First-principles data

NiSi thermal ALD (Ni(Me-amd)2/purge/SiH₄/purge) on NiSi(111) with mixed Ni/Si termination, doses: 10 Pa for 2 s then 100 Pa for 10 s, with 5 s purges, Me-amd: N,N'-dimethylacetamidinate; a mean-field microkinetic model on rev-vdW-DF2 (worse than guessing on published processes) (remark: this model missed its lab check; growth from the precursor alone may be false; the precursor already loosens a ligand as it lands; the model has no sink for the precursor's carbon, so any that stays limits growth; saturation is unsure, as dense layers rebuild the surface; no growth of NiSi, with solid C favoured; that may be false, as this functional puts deposition too far uphill); net growth per cycle of nickel at a deposition temperature of 100 °C 0.00 atoms/nm²; net growth per cycle of silicon at a deposition temperature of 100 °C 0.00 atoms/nm²